DFT results

Task: estimate the HSE06 on r2SCAN geometries result for a Ga atom (bonded to 4 O; 3.42 Å from the defect) at an O vacancy (charge 0; the missing O was bonded to 2 Ga and 1 Zn; nearest metals Ga at 1.3 Å, Ga at 1.7 Å, Zn at 2.3 Å, Ga at 3.1 Å and Zn at 3.1 Å) in amorphous In-Ga-Zn oxide (In:Ga:Zn = 1:3:6) (remark: such values missed their lab check; a learned potential made the glass).
Answer: ⁷¹Ga C_Q -12.3 MHz

Task: estimate the PBE0-D3(BJ)//ωB97X-D3(BJ) result for the gas-phase dissociative ionization e⁻ + AsEt3 → AsEt2⁺ + C2H5 + 2 e⁻ (remark: not checked against measurements).
Answer: thermodynamic threshold energy at 0 K 9.92 eV

Task: estimate the rev-vdW-DF2//r2SCAN+rVV10 result for an inhibitor layer of benzenethiol (bound by PhSH → C6H5* + S* + ½ H2) on clean Mo(110) (slab cell with a surface area of 1.54 nm²) (remark: r2SCAN+rVV10 missed its lab check on layers' densities and losses; the first product reacted further; this form may be reached only by further steps).
Answer: stepwise reaction energy per added molecule for a coverage increase from 0 to 0.7 molecules/nm² -5.43 eV, stepwise reaction energy per added molecule for a coverage increase from 0.7 to 1.3 molecules/nm² -5.38 eV, stepwise reaction energy per added molecule for a coverage increase from 1.3 to 2 molecules/nm² -4.35 eV and stepwise reaction energy per added molecule for a coverage increase from 2 to 2.6 molecules/nm² -2.93 eV

Q: What does r2SCAN+rVV10 give for the reaction Si-O + H2 → Si-H + H-O of one molecule with one Si-O bond in a-SiOCN (11 at.% H, Si40O40N18C10H14 supercell) (selected typical bond: 1.62 Å, target Si coordination: 3 O and 1 N, leaving O coordination: 2 Si, bond angle at that O: 120°, reported for the transition state) (remark: the glass is a bond-switching model; the attacked bond doesn't fully break)?
A: The Bader charge on the attacked Si atom is 3.18 e, the net Bader charge on the departing O is -1.56 e, the Bader charge on the attacking H atom of the molecule is -0.61 e and the Bader charge q(H) of the transferred atom is 0.58 e.

Q: What does r2SCAN+rVV10 give for a wurtzite-type ZnO(0001) capacitor with N-terminated TaN(111) electrodes at zero bias (thickness 8 cation planes, B1-TaN strained in plane to the ferroelectric, atomically sharp interfaces, monodomain) (remark: not checked against measurements; an electrode reconstructed; carriers spilled into the film in r2SCAN+rVV10, so barriers and fields reflect a pinned band edge, not the interface)?
A: The out-of-plane zero-field polarization of the structure at the film center, relative to the layered hexagonal phase is 86.8 μC/cm2.

Q: What does ωB97M-V//r2SCAN+rVV10 give for the reaction Al* + 3 F* + 2 Sn(acac)2(g) → Al vacancy + AlF(acac)2(g) + 2 SnF(acac)(g) at a top Al atom (originally bonded to 5 F) on α-AlF3(11-20) (1.39 nm² cell) (remark: r2SCAN+rVV10 missed its lab check on which materials etch)?
A: The net reaction energy per atom removed is 2.58 eV.

Task: estimate the HSE06 (partly with r2SCAN force constants) + T-matrix result for Ba on the Al site in alpha-aluminum(III) oxide (q = -1, Ba displaced from the lattice site after relaxation) (remark: not checked against measurements; the defect's scattering is probably a little low; a weak resonance can come from the cell's size).
Answer: frequency of resonant phonon scattering 3.8 THz

Q: What does DFT (r2SCAN) give for an O atom (bonded to 1 In, 1 Ga and 1 Zn; 3.55 Å from the defect) at an O vacancy (charge 0; the missing O was bonded to 1 In, 1 Ga and 2 Zn; nearest metals In at 1.5 Å, Ga at 1.8 Å, Zn at 2.2 Å, Zn at 2.7 Å and Ga at 3.5 Å) in InGaZnO4 (amorphous, quench rate = 3 K/ps) (remark: such values missed their lab check; a learned potential made the glass; includes a lasting rearrangement of the glass)?
A: The electric quadrupole coupling constant C_Q of the O-17 nucleus is 4.24 MHz and the asymmetry ηQ of the quadrupole coupling tensor is 0.77.

Task: estimate the rev-vdW-DF2 result for Ta(CH3)2Cl adsorbed on N-terminated ε-TaN(10-11).
Answer: minimum bond length from adsorbed-species tantalum to surface nitrogen 2.08 angstrom, shortest Ta-Ta bond length at the adsorbate/surface interface 2.88 angstrom, minimum bond length from adsorbed-species carbon to surface tantalum 2.36 angstrom, minimum bond length from adsorbed-species hydrogen to surface tantalum 2.10 angstrom, Ta-C bond length of the adsorbed species 2.30 angstrom and C-H bond length of the adsorbed species 1.14 angstrom

Task: estimate the HSE06-D3(BJ)//r2SCAN+rVV10 with a CCSD(T) cluster correction result for the etch step (*O)3Si(CH3) + HCl(g) → (*O)2SiCl(CH3) + *OH (HCl breaking the Si-O back bond) on (101)-oriented α-cristobalite SiO2 with 4.9 single surface silanol groups per square nanometer (1.63 nm² slab model) (remark: not checked against measurements).
Answer: binding energy of the reactant to the surface (negative if bound) -0.45 eV and energy of the product state with respect to the non-interacting reactants 0.28 eV

Q: What does r2SCAN+rVV10 give for the reaction Si4H10(g) → Si2H5* + Si2H5* (dissociative adsorption) at two bonded surface atoms (bare Ge and bare Ge) on otherwise H-passivated Ge(110) surface (lateral cell area of 1.36 nm²) (remark: this method missed its lab check on barriers)?
A: The forward reaction barrier from the adsorbed state is 0.78 eV, the apparent activation energy (TS relative to the separated reactants) is 0.17 eV, the activation energy for the back reaction is 2.23 eV and the Ea,overall (largest energy increase from any state to a later one) is 0.78 eV.

Q: What does hybrid DFT (HSE06) give for an interstitially incorporated O2 molecule in amorphous-phase In2O3 (next to a cavity, relaxed structure at charge 0: triplet O2 bound to In through one O at 2.50 Å, second O not metal-bound, EF at CBM, vs. O2(g)) (remark: a learned potential made the glass; not checked against measurements, and a related check on crystals missed; without dispersion; one site in one model; includes a lasting rearrangement of the glass)?
A: The energy required to form the defect in charge state -2 is 0.12 eV.

Q: What does RPBE on rescaled rev-vdW-DF2 geometries give for a single sulfur solute atom on a substitutional site 4.5 Å below the (111) surface of palladium (remark: the same calculation in rev-vdW-DF2 missed its lab check on pure metals)?
A: The substitutional formation energy E_f (μ_S from gaseous H2S minus H2, μ_Pd from bulk solid Pd) is 0.45 eV.

Task: estimate the HSE06 on r2SCAN geometries result for an O atom (bonded to 3 In; 3.80 Å from the defect) at interstitial H (charge +1; as a hydroxyl; nearest metals In at 2.5 Å, In at 2.6 Å, Ga at 2.6 Å, In at 2.6 Å and In at 2.7 Å) in amorphous ternary oxide containing indium and gallium in a mole ratio of 2 to 1 (remark: such values missed their lab check; a learned potential made the glass; the sign means little, as η is near 1).
Answer: electric quadrupole coupling constant C_Q of the O-17 nucleus -1.92 MHz

Q: What does DFT (r2SCAN) give for a metal with a share of the trapped electrons at interstitial H (charge -1; with two electrons trapped on metals) in amorphous oxide with a metal composition of In:Ga:Zn = 2:3:1 (remark: such values missed their lab check, which had only other elements; a learned potential made the glass; most sites may ionize in a larger cell; some sites include a lasting rearrangement of the glass; most sites are probably less stable than at charge +1)?
A: The absolute value of C_Q(¹¹⁵In), averaged over 7 In-occupied sites is 252 MHz, the lower end of the range of ¹¹⁵In C_Q magnitudes at 7 indium sites is 155 MHz, the max abs(C_Q) for ¹¹⁵In over 7 sites where that atom is In is 341 MHz and the 1σ width of the distribution of indium-115 quadrupolar coupling (C_Q) magnitudes over 7 In sites is 65 MHz.

Task: estimate the r2SCAN-D4//ωB97X-D3(BJ) result for the gas-phase dissociative electron attachment e⁻ + ZrCl3(SMe) → ZrCl3 + SMe⁻ (remark: not checked against measurements).
Answer: thermodynamic threshold energy at 0 K 1.84 eV

Task: estimate the r2SCAN+rVV10 result for the reaction Si-CH3 + NH3 → Si-NH2 + CH4 of one molecule with one Si-CH3 bond in hydrogenated amorphous silicon carbide (a-SiC:H, 42 at.% H, Si40C44H60 cell) (at a representative 1.88 Å Si–C bond, with the attacked Si coordinated by 4 C, and the leaving C by 3 H and 1 Si at 106°, 108° and 120° to that bond) (remark: barely checked against measurements; the glass is a bond-switching model; probably about 0.2 eV too low, to judge by coupled cluster on molecules).
Answer: ΔE‡ (relative to the separated gas molecule and glass) 2.52 eV and E_act with respect to the molecule's most favorable state next to the bond 2.56 eV

Task: estimate the rev-vdW-DF2 result for CNHC* on Ni(111) (remark: this method missed its lab check).
Answer: E_form (ref. CH4(g), NH3(g), H2(g)) 4.14 eV

Q: What does RPBE + dilute-defect thermodynamics give for tetragonal ditantalum silicide (Ta2Si) in I4/mcm (Si excess of 0.2 at.%) (remark: the same calculation in r2SCAN missed its lab check on diffusion in compounds)?
A: The in-plane (⟂ c) effective diffusion activation energy at 300 °C, Ta vacancy mechanism, including formation and migration terms is 4.51 eV, the effective activation energy for divacancy-mediated diffusion in the basal plane at 300 °C (formation + migration) is 6.92 eV and the Q_eff (E_f + Em) for diffusion via Ta interstitials, ⊥ c, 300 °C is 9.30 eV.

Task: estimate the HSE06 ΔSCF on r2SCAN+rVV10 geometries result for a Mo atom (bonded to 6 C) of intact adsorbed Mo(CO)6 on OH-terminated m-ZrO2(-111) (4.5 bridging OH nm⁻²) (0.75 nm⁻² coverage) (remark: not checked against measurements; less sure for a transition metal in a compound).
Answer: core-level Mo 3d5/2 binding-energy shift (relative to Mo bonded to 6 C in gaseous hexacarbonylmolybdenum) -0.57 eV

Task: estimate the r2SCAN+rVV10 result for the band of the antisymmetric deformation of SiH3 bonded to Si (mixed with the scissor of SiH2 bonded to two Si; 3 modes per cell) at the reacting site after the step Si2H6(g) → Si2H5* + H* (at the two atoms of one dimer (bare Si and bare Si)) on clean Si0.25Ge0.75(001)-2×1 (A_cell = 2.5 nm²) (remark: the product may have lower forms).
Answer: fraction of the band's vibrational character from the assigned motion 64 %

Task: estimate the DFT-LDA result for a bilayer of WSSe (S-W-Se from the bottom) on MoSe2 midway between AbA BaB and AbA CbC stacking (stacking listed bottom to top, anions in uppercase, layers strained to a common in-plane lattice constant) (remark: not checked against measurements).
Answer: relative energy with respect to AbA BaB stacking 28.04 meV per unit cell, perpendicular distance between facing atomic planes of neighbouring layers 3.150 angstrom and electrostatic potential offset between vacuum plateaus (top minus bottom) 626.7 mV

Q: What does optB88-vdW//rev-vdW-DF2 give for CH2CC(ads) on TaSi2(10-12) with Si termination (remark: the same calculation in rev-vdW-DF2 missed its lab check)?
A: The ΔEf [CH4(g)/H2(g) reference] is 3.46 eV.

Task: estimate the RPBE on rescaled r2SCAN geometries result for one C atom captured by the Al monovacancy in tetragonal copper dialuminide (CuAl2) in I4/mcm (C adjacent to 4 Al, counting the cost of creating the vacancy, diamond as C source, pure Al as sink for the removed atom) (remark: not checked against measurements).
Answer: solution energy E_sol excluding zero-point energy 2.18 eV